Simulation summary

compound; space group; theory; CIE L*; a* value; b* (CIELAB color); colour coordinate C* (CIELAB)
Zr4NiZn; I422; r2SCAN; 80; 3; 1; 4
SrPd3Ag9; C2/m; r2SCAN; 80; 3; 7; 8
La2Ir4AlSn3; P-4m2; r2SCAN; 75; -1; 1; 1
Cu3Rh3S8; R-3m; r2SCAN; 70; 1; -8; 8
ordered LaZnIn0.5Ga0.5; P3m1; r2SCAN; 79; 2; -5; 6
LaFeAl3; Pm-3m; r2SCAN; 74; -3; 2; 4
Eu3Ta2N6; I4/mmm; r2SCAN; 60; -2; 3; 4
Sc4SbP2; Cmcm; r2SCAN; 70; -4; -2; 4
La4CoAu2; C2/m; r2SCAN; 79; 1; 2; 2
BaAu2In; Pnma; r2SCAN; 77; 2; 6; 7
Sc2C; P-31m; r2SCAN; 70; 7; 9; 11
Ti2MnRh; P4/mmm; r2SCAN; 80; -2; -1; 2
TaNb2Pd8; C2/m; r2SCAN; 79; 0.00; 0.00; 1
V4MoIr5; P4/mmm; r2SCAN; 83; 0.00; -2; 2
La5Sn3I; P63/mcm; r2SCAN; 73; -4; 3; 5
CaAuAl3; I4mm; r2SCAN; 81; 1; 1; 1
Y6Se5; C2/m; r2SCAN+rVV10; 80; 1; 21; 21
YRh2IrC; P4/mmm; r2SCAN; 78; 2; 2; 3
FeRuSi2; P4/mmm; r2SCAN; 72; -2; 0.00; 2
La2Pt4Ge3P; Pm; r2SCAN; 70; 6; -3; 7
Ca2PdZn; P4/mmm; r2SCAN; 84; 1; 19; 19
Ba4Pt2Au5; P2/m; r2SCAN; 69; 2; 3; 3
IrGaB; Cmcm; r2SCAN; 73; 2; 1; 2
La2Pd5Ge2; P4/mmm; r2SCAN; 79; -3; 11; 11